Simulation summary

crystal	symmetry	theory	atomic volume [Å^3/atom]
AuCl$_{2}$IKRb$_{3}$	#6	HSE06 hybrid DFT	41.1